{"formula": "orthorhombic diantimony triselenide", "sg": "Pnma", "case": "substitutional tungsten impurity at the antimony site, 4c site, 5 Se neighbors, mean distance 2.84 Å, chemical potentials giving the lowest formation energy: Δμ(W) = -0.88 eV, Δμ(Sb) = 0 eV (elemental references)", "xc": "r2SCAN+rVV10 with HSE06 band edges", "remark": "the defect may not keep this charge in a larger cell; not checked against measurements", "formation energy at the VBM for charge state -3 [eV]": 6.85}
{"formula": "2H-MoTe2", "sg": "P63/mmc", "case": "Ba on Mo's site, in the growth that favours it most, with chemical potentials relative to the elements of -4.14 eV for Ba and -0.77 eV for Mo", "xc": "r2SCAN+rVV10 with HSE06 band edges", "remark": "not converged with the cell's size; not checked against measurements", "formation energy at the VBM for charge state +1 [eV]": 5.52, "formation energy at the VBM for charge state 0 [eV]": 5.63, "formation energy at the VBM for charge state -1 [eV]": 5.97, "formation energy at the VBM for charge state -2 [eV]": 6.85, "defect formation energy E^f for a mid-gap Fermi level [eV]": 5.38}
{"formula": "ordered In0.25Al0.75P", "sg": "P-43m", "case": "copper interstitial, ordered alloy, at the chemical-potential limit that minimizes the defect formation energy, μ_Cu = 0 eV referenced to the element", "xc": "r2SCAN with HSE06 band edges", "remark": "a lower state may be missing; not checked against measurements", "formation energy at the VBM for charge state +1 [eV]": -0.19, "formation energy at the VBM for charge state -1 [eV]": 4.72, "defect formation energy E^f for a mid-gap Fermi level [eV]": 1.01}
{"formula": "Ga3AlP4", "sg": "P-43m", "case": "Re on Al's site, an ordered alloy, in the growth that favours it most, with chemical potentials relative to the elements of -0.13 eV for Re and -0.83 eV for Al", "xc": "r2SCAN with HSE06 band edges", "remark": "not checked against measurements", "formation energy at the VBM for charge state +2 [eV]": 1.50, "formation energy at the VBM for charge state +1 [eV]": 1.65, "formation energy at the VBM for charge state 0 [eV]": 2.20, "formation energy at the VBM for charge state -1 [eV]": 4.09, "formation energy at the VBM for charge state -2 [eV]": 6.48, "formation energy at the VBM for charge state -3 [eV]": 9.28}
{"formula": "ordered Ga0.875Al0.125As", "sg": "F-43m", "case": "substitutional tellurium impurity at the arsenic site, ordered alloy, 16e site, 4 Ga neighbours at a mean 2.46 Å, most favourable growth conditions, Δμ_Te = -0.89 eV and Δμ_As = -0.9 eV relative to the elements", "xc": "r2SCAN with HSE06 band edges + a hydrogenic model with r2SCAN's band mass", "remark": "not checked against measurements", "formation energy at the VBM for charge state 0 [eV]": 1.19}
{"formula": "MgZn3Se4", "sg": "P-43m", "case": "Re on Mg's site, an ordered alloy, with chemical potentials relative to the elements of 0 eV for Re and 0 eV for Mg", "xc": "r2SCAN with HSE06 band edges", "remark": "the defect may not keep this charge in a larger cell; an unsure finite-size correction; not checked against measurements", "formation energy at the VBM for charge state +4 [eV]": 3.75}
{"formula": "galena (lead monosulfide)", "case": "substitutional tantalum impurity at the lead site, at the chemical-potential limit giving the lowest formation energy, Δμ(Ta) = -1.4 eV, Δμ(Pb) = 0 eV (elemental references)", "xc": "r2SCAN+rVV10 with HSE06 band edges + a hydrogenic model with r2SCAN's band mass", "remark": "not checked against measurements", "formation energy at the VBM for charge state +2 [eV]": 0.22, "formation energy at the VBM for charge state +1 [eV]": 1.02, "formation energy at the VBM for charge state 0 [eV]": 1.82}
{"formula": "aluminium antimonide", "sg": "F-43m", "case": "substitutional silver impurity at the aluminum site, at the chemical-potential limit giving the lowest formation energy, Δμ(Ag) = 0 eV, Δμ(Al) = -0.48 eV (elemental references)", "xc": "r2SCAN+rVV10 with HSE06 band edges", "remark": "not checked against measurements", "formation energy at the VBM for charge state 0 [eV]": 1.88, "formation energy at the VBM for charge state -1 [eV]": 2.40, "formation energy at the VBM for charge state -2 [eV]": 3.08, "defect formation energy E^f for a mid-gap Fermi level [eV]": 1.32}
{"formula": "3R-moly disulfide", "sg": "R3m", "case": "substitutional rhodium impurity at the molybdenum site, at the chemical-potential limit giving the lowest formation energy, Δμ(Rh) = -1.17 eV, Δμ(Mo) = -2.38 eV (elemental references)", "xc": "r2SCAN+rVV10 with HSE06 band edges", "remark": "the defect may not keep this charge in a larger cell; an unsure finite-size correction; not checked against measurements", "formation energy at the VBM for charge state -3 [eV]": 6.69}
{"formula": "ordered AlSb0.125As0.875", "sg": "F-43m", "case": "gold interstitial, ordered alloy, at the chemical-potential limit that minimizes the defect formation energy, μ_Au = -0.37 eV referenced to the element", "xc": "r2SCAN with HSE06 band edges", "remark": "a lower state may be missing; not checked against measurements", "formation energy at the VBM for charge state +1 [eV]": 1.43, "formation energy at the VBM for charge state -1 [eV]": 3.96}
{"formula": "ordered AlSb0.5As0.5", "sg": "P-4m2", "case": "substitutional hydrogen impurity at the arsenic site, chemically ordered alloy, elemental reservoirs (Δμi = 0 for all species)", "xc": "HSE06", "remark": "a lower state may be missing; not checked against measurements", "formation energy at the VBM for charge state +2 [eV]": 2.58}
{"formula": "luzonite Ga3AlAs4", "sg": "P-43m", "case": "interstitial Ar, an ordered alloy, in the growth that favours it most, with chemical potentials relative to the elements of 0 eV for Ar", "xc": "r2SCAN with HSE06 band edges", "remark": "a lower state may be missing; not checked against measurements", "formation energy at the VBM for charge state +1 [eV]": 4.82, "formation energy at the VBM for charge state 0 [eV]": 4.72, "defect formation energy E^f for a mid-gap Fermi level [eV]": 4.72}